Formula  Symmetry  System  Functional  Remark  Result
NH3* → NH2* + H* on Ir(111) precovered with 1.9 hfac nm⁻²  -  1.61 nm² cell, hfac: hexafluoroacetylacetonate  r2SCAN+rVV10//rev-vdW-DF2  the same calculation in rev-vdW-DF2 missed its lab check on clean surfaces' barriers; any barrier to entering the layer is left out  Ea,app (from the gas-phase reactant) -0.02 eV
amorphous indium gallium oxide with an atomic In:Ga ratio of 3:1  -  In atom (bonded to 6 O; 3.57 Å from the defect) at interstitial H (charge -1; as H on metal; nearest metals Ga at 1.6 Å, In at 2.3 Å, In at 3.0 Å, Ga at 3.4 Å and In at 3.5 Å)  HSE06 on r2SCAN geometries  such values missed their lab check, which had only other elements; a learned potential made the glass; usually not the lowest form at this charge; includes a lasting rearrangement of the glass  nuclear quadrupole interaction constant C_Q(¹¹⁵In) 202 MHz
α-quartz SiO2  P3221  Al on Si's site next to interstitial F, charge -1, C1 symmetry, atom: the defect's Al, with 4 O as neighbours  PBEsol at r2SCAN's lattice  -  highest single-atom vibrational wavenumber with all other atoms frozen 591 1/cm
AlN  -  Cr_Al, charge -2, spin 5/2, about C3v symmetry, nucleus: Al with 4 N at 1.88 to 1.89 Å, 5.1 Å from the atom with the most spin  r2SCAN on HSE06 geometries  -  ²⁷Al quadrupolar coupling constant -0.49 MHz; integrated spin magnetization in the atom's Voronoi volume 0.004 electrons
HfSiO4  I41/amd  Cu on Hf's site, charge -2, spin 1/2, about C2v symmetry, nucleus: Cu with 4 O at 2.06 to 2.11 Å, part of the defect and with the most spin  PBEsol on HSE06 geometries  transition-metal guests' couplings missed their lab check; much of the isotropic part may be the PAW potential's error; the orbital term is left out, and may be large  A_iso(⁶³Cu) -203 MHz
amorphous indium gallium oxide with an atomic In:Ga ratio of 1:5  -  O atom (bonded to 3 Ga; 3.68 Å from the defect) at interstitial H (charge -1; as a hydroxyl; nearest metals Ga at 2.5 Å, Ga at 2.6 Å, Ga at 2.8 Å, Ga at 3.0 Å and Ga at 3.2 Å)  LAK on r2SCAN geometries  such values missed their lab check; a learned potential made the glass; metals trap two of the electrons, and in HSE06 such forms are almost never as stable as charge +1; includes a lasting rearrangement of the glass  ¹⁷O quadrupole coupling constant (C_Q) 4.45 MHz
organosilicate glass (SiCOH) with CH3/Si = 1 (Si22C22O33H66 model)  -  reaction Si-O + CH3OH → Si-OCH3 + H-O of one molecule with one Si-O bond, a single 1.64 Å bond, picked for its low TS energy, between the attacked Si (bound to 3 O, 1 C) and the leaving O (bound to 2 Si, bond angle 127°)  PBE0-D3(BJ) on r2SCAN+rVV10 geometries  barely checked against measurements; the glass is a bond-switching model; probably about 0.2 eV too low, to judge by coupled cluster on molecules  transition-state energy relative to the gas-phase molecule and pristine glass 1.08 eV; activation energy Ea from the lowest-energy pre-reaction state at the bond 1.62 eV
thermal atomic layer deposition of W on W(110) from W(CO)6 and H2O2, with W(CO)6 dosed first  -  doses: 10 Pa for 2 s then 100 Pa for 10 s, with 5 s purges  a mean-field microkinetic model on rev-vdW-DF2 (worse than guessing on published processes)  this model missed its lab check; the model has no sink for the precursor's carbon, so any that stays limits growth; saturation is unsure, as dense layers rebuild the surface; self-limited growth, with solid W17O47 favoured  net GPC (W, 200 °C) 1.8 atoms/nm²; net GPC (W, 300 °C) 2.3 atoms/nm²
monoclinic HfO2  P21/c  vacancy of O next to a vacancy of O, on the O site with 3 Hf neighbours at a mean 2.08 Å and the O site with 3 Hf neighbours at a mean 2.08 Å, net spin 1 μB at charge +3 and 0 μB at charge +2  DD-r2SCAN  the pair isn't bound at some charges; the host also self-traps holes; such values missed their lab check  0 K emission peak width (FWHM) for capture of a VBM hole by the +2 charge state 0.43 eV
ZrSi2  Cmcm  Ca_Si, most stable of the symmetry-inequivalent sites, chemical-potential limits from the pure elements or the onset of spontaneous vacancies, other compounds neglected  optB86b-vdW on r2SCAN geometries  not checked against measurements  solution energy of Ca under Zr-rich conditions, relative to bulk Ca 0.98 eV; solution energy of Ca under Si-rich conditions, relative to bulk Ca 1.98 eV
Ga2O3 in the amorphous state  -  O atom (bonded to 3 Ga; 2.42 Å from the defect) at an O vacancy (charge +2; the missing O was bonded to 4 Ga; nearest metals Ga at 2.0 Å, Ga at 2.1 Å, Ga at 2.5 Å, Ga at 2.7 Å and Ga at 3.1 Å)  DFT (r2SCAN)  not checked against measurements; a learned potential made the glass; without the cell's charged background, about 0.2 eV higher per unit of positive charge; with the core hole its sign may differ  initial-state oxygen 1s core-electron binding energy minus its mean value in the film without defects 0.35 eV; O 1s binding energy shift in the initial-state approximation, relative to the same atom without the defect 0.47 eV
β-phase ZrF4(100)  -  reaction Zr(OH)3* + F* + H2O(g) → Zr(OH)4* + HF(g) at a top Zr atom (originally bonded to 6 F), 1.54 nm^2 surface supercell  RPBE//r2SCAN+rVV10  not checked against measurements  ligand uptake energy (negative = exothermic) 0.61 eV
O interstitial near the Al2O3/Al0.25Ga0.75N(0001) interface  -  5.9 Å into the Al0.25Ga0.75N from interface 1, the Ga face, (0001), of Al0.25Ga0.75N against Al2O3, bonded to 1 Al + 3 Ga at charge +2, bonded to 1 Al + 2 Ga at charge -2  hybrid DFT (HSE06)  one site in one model; its depth differs with its charge; this method missed its lab check  Hubbard U of the defect level, U_eff, with q = -1 as the middle charge state -1.06 eV
GaN  -  Cr_Ga, neutral defect with 3 unpaired electrons, concentration 1 × 10²⁰ cm⁻³  PBEsol (partly with r2SCAN force constants) + T-matrix and Boltzmann transport  the same calculation in r2SCAN missed its lab check; leaves out scattering by the defect's spin or reorientation; from a small supercell, whose images affect the defect strongly; the force constants are rough; sensitive to a small gap between the defect's levels  average phonon-defect scattering rate at 1 THz due to force-constant changes only 0.79 ns⁻¹; average phonon-defect scattering rate at 1.5 THz due to force-constant changes only 5.3 ns⁻¹; average phonon-defect scattering rate at 2 THz due to force-constant changes only 26 ns⁻¹; average phonon-defect scattering rate at 3 THz due to force-constant changes only 92 ns⁻¹; average phonon-defect scattering rate at 4 THz due to force-constant changes only 55 ns⁻¹; average phonon-defect scattering rate at 6 THz due to force-constant changes only 25 ns⁻¹
SiH2I2 adsorbed on Si-terminated CoSi2(111) precovered with 2.7 Me-amd per nm²  -  1.49 nm² cell, Me-amd: N,N'-dimethylacetamidinate  r2SCAN+rVV10//rev-vdW-DF2  the same calculation in rev-vdW-DF2 missed its lab check on clean surfaces; the layer has a lower arrangement that the search missed; the clean surface's cell may differ in width  change in adsorption energy relative to the clean surface (positive = weaker binding) -0.18 eV
amorphous In-Ga oxide (In:Ga = 2:1)  -  O atom (bonded to 3 In; 3.90 Å from the defect) at an O vacancy (charge +2; the missing O was bonded to 2 In and 1 Ga; nearest metals Ga at 2.0 Å, In at 2.2 Å, In at 2.6 Å, In at 3.0 Å and Ga at 3.4 Å)  DFT (r2SCAN)  not checked against measurements; a learned potential made the glass; without the cell's charged background, about 0.2 eV higher per unit of positive charge; with the core hole its sign may differ  initial-state oxygen 1s core-electron binding energy minus its mean value in the film without defects -0.32 eV; O 1s binding energy shift in the initial-state approximation, relative to the same atom without the defect 0.09 eV
hexagonal La2O3  P-3m1  Al on La's site next to N on O's site, charge 0, spin 1/2, on the O site with 6 La at a mean 2.73 Å, about Cs symmetry, nucleus: N with 5 La at 2.43 to 2.75 Å, part of the defect and with the most spin  PBEsol on HSE06 geometries  this charge is never the stable one  ¹⁴N isotropic hyperfine coupling constant 15.4 MHz; nitrogen-14 anisotropic hyperfine parameter (A∥ − a)/2 34.0 MHz; quadrupolar coupling constant CQ for nitrogen-14 5.38 MHz; integrated spin magnetization in the atom's Voronoi volume 0.827 electrons
fourth transition state in the aqueous cleavage of the Si-Si bond of SiF3-SiH2SiH3 (a cluster model of silicon) by F⁻  -  3 further explicit waters, etchant at 1 mol/L, associative path; at this point: 2 H transfers  ωB97M-V/SMD//B3LYP-D4  -  central Si atomic charge (IAO) 2.08 e; IAO charge q(Si) of the leaving atom -0.33 e
a bilayer of MoSiGeN4 (N-Si-N-Mo-N-Ge-N from the bottom) sliding from AbBcBbA BaAcAaB to AbBcBbA CbBaBbC stacking  -  sites lettered from the bottom, anions in capitals  rev-vdW-DF2  not checked against measurements; this method probably binds layers somewhat too strongly  interlayer binding energy (in AbBcBbA BaAcAaB stacking) 24.34 meV/Å²; sliding barrier (out of AbBcBbA BaAcAaB stacking) 39.77 meV per unit cell; sliding barrier per area (out of AbBcBbA BaAcAaB stacking) 5.259 meV/Å²; sliding barrier (out of AbBcBbA CbBaBbC stacking) 0.84 meV per unit cell
rutile GeO2 (P42/mnm) doped with H on 1.04% of the O sites (7.5×10²⁰ cm⁻³)  -  periodic array of neutral dopants, at the undoped r2SCAN lattice, site symmetry mm2  DFT (r2SCAN)  not checked against measurements  average distance from H to its nearest neighbors 1.972 Å; min. NN distance of H 1.854 Å; largest distance from H to a nearest neighbor 2.209 Å; off-site displacement of the hydrogen atom 0.12 Å; ⟨dNN⟩ of the replaced atom in the pure host 1.888 Å
bare Ti(0001)  -  O atom (in C2H5O; bonded to C, and to 3 Ti of the surface) of reacted EtOH (split into C2H5O (on Ti) and H (on Ti)), coverage 0.84 per nm²  RPBE ΔSCF on r2SCAN+rVV10 geometries  its lab check passed, but had no case like this; other products may be lower  O 1s binding energy (referenced to the Fermi level, calibrated to one measured line) 532.29 eV
Rh  Fm-3m  (311) cleavage, cut across the 1.15 Å interlayer gap  DFT (r2SCAN)  -  number of broken bonds per unit area 58.5 per nm²; longitudinal stiffness coefficient C_nnnn along the plane normal n 495 GPa
substrate-free GeO2 film (tetragonal rutile, P42/mnm) with (110) orientation and 6 layers of cations  -  2×1, no adsorbates, 2 Y_Ge + 1 V_O / 36 Å², dopants in the outermost cation layer  r2SCAN on r2SCAN+rVV10 geometries  not checked against measurements  solution energy (taking up bixbyite Y2O3 and giving off rutile GeO2) -0.032 eV per Y; vacuum-level step change ΔΔE_vac (doped minus undoped, dopant side minus opposite side) -0.60 eV
atomic P adsorbate on the Si-terminated NbSi2 (10-12) facet  -  1.0 phosphorus atoms per square nanometre, energetically most favourable site  r2SCAN+rVV10 on rescaled rev-vdW-DF2 geometries  the same calculation in rev-vdW-DF2 missed its lab check on pure metals  P chemisorption energy (gas ref. PH3 − 3/2 H2, exothermic negative) -1.42 eV
diffusion of the Ti self-interstitial along the Σ13 (510)[001] symmetric tilt grain boundary in rock-salt TiN  -  -  RPBE  not checked against measurements; may depend on the cell's width  activation energy for migration along [1-50] 5.11 eV; lowest activation energy for migration along the boundary minus that in the bulk 0.64 eV; migration barrier in the easiest direction minus the bulk's, plus the segregation energy -7.41 eV
AlAs  F-43m  vacant Al site at the As-core 90° Shockley partial dislocation, Burgers vector 1/6⟨112⟩, line along ⟨110⟩, glide plane (111), core structure: glide set, with the double-period reconstruction, one defect per 16.1 Å of line  DFT (r2SCAN)  not checked against measurements  ε(+3/+1) − E_VBM in the bulk 0.27 eV; ε(+1/0) − E_VBM in the bulk 0.34 eV; ε(0/-1) − E_VBM in the bulk 0.56 eV; ε(-1/-2) − E_VBM in the bulk 0.85 eV; ε(-2/-3) − E_VBM in the bulk 1.19 eV
amorphous gallium zinc oxide with an atomic Ga:Zn ratio of 1:1  -  Ga atom (bonded to 4 O; 3.60 Å from the defect) at interstitial H (charge -1; as a hydroxyl; nearest metals Zn at 2.4 Å, Zn at 2.5 Å, Ga at 2.6 Å, Ga at 2.8 Å and Zn at 3.0 Å)  HSE06 on r2SCAN geometries  such values missed their lab check; a learned potential made the glass; metals trap two of the electrons; includes a lasting rearrangement of the glass  C_Q(⁷¹Ga) -17.0 MHz
alpha-Al2O3  R-3c  C on O's site next to Zr on Al's site, charge -1  DFT (r2SCAN)  such values missed their lab check  average initial-state O 1s core-level shift (CLS, binding-energy scale) from pristine bulk for 2 atoms in the shell 2.3 Å from the defect center, lower in value of the shell's 2 environments -0.79 eV; initial-state chemical shift of the oxygen 1s binding energy, referenced to the perfect lattice, for the atom with the higher value of 2 distinct kinds lying 2.3 Å from the centre of the defect -0.53 eV; O 1s binding energy shift relative to defect-free bulk in the initial-state approximation (single atom 2.4 Å from the defect centre) -0.37 eV; O 1s binding energy shift relative to defect-free bulk in the initial-state approximation (single atom 2.8 Å from the defect centre) -0.52 eV; initial-state ΔEB(O 1s), defective minus perfect crystal, for a single atom 3.1 Å from the defect centre (lower signed value of 2 site types there) -0.73 eV; initial-state chemical shift of the oxygen 1s binding energy, referenced to the perfect lattice, for the atom with the higher value of 2 distinct kinds lying 3.1 Å from the centre of the defect -0.41 eV
amorphous gallium zinc oxide with an atomic Ga:Zn ratio of 2:1  -  O atom (neighbours Ga at 1.83 Å (which has 4 O), Ga at 1.88 Å (5 O), Ga at 1.91 Å (4 O); 3.2 Å from the defect) at an O vacancy (charge 0; the missing O was bonded to 2 Ga and 1 Zn; nearest metals Ga at 1.5 Å, Ga at 1.6 Å, Zn at 3.3 Å, Ga at 3.3 Å and Ga at 3.5 Å), 1 eV broadening, energies calibrated against the measured ZnO peak  LAK with a full core hole on r2SCAN geometries  such values missed their lab check; a learned potential made the glass  O K-edge onset energy (σ = 0.25 Mb) 532.96 eV; centre of gravity of the oxygen K-edge X-ray absorption spectrum over 528–548 eV 539.26 eV; position of the 1st of 3 absorption peaks at the O K edge 534.6 eV; position of the 2nd of 3 oxygen K-edge absorption peaks 538.0 eV; E_peak (O K-edge absorption, peak 3 of 3) 540.2 eV
a-InGaZnO (In:Ga:Zn = 1:4:1)  -  O atom (bonded to 3 Ga and 1 Zn at 1.85 to 2.24 Å), sample 6, generated by quenching, no defect introduced  HSE06 on r2SCAN geometries  such values missed their lab check; a learned potential made the glass  ¹⁷O quadrupole coupling constant (C_Q) -4.55 MHz
HCO adsorbed on O-precovered Ru(0001) with 5.9 O atoms per nm²  -  cell cross-section 1.02 nm^2  rev-vdW-DF2  this method missed its lab check on clean surfaces  formation energy referenced to gas-phase CH4, H2O and H2 1.18 eV
[VO(C2H3O2)(H2O)4]⁺ in aqueous solution  -  distorted octahedral, doublet, ligand bound by 1 carboxyl O; ligand, in any protonation state: acetate  ωB97M-V/SMD//B3LYP-D4 with no outer waters  -  Wiberg index of the vanadium–carboxyl oxygen bond 0.47; V–oxo bond order (Wiberg) 2.12; V–Ow Wiberg bond index (min) 0.15; maximum V–OH₂ Wiberg bond index 0.38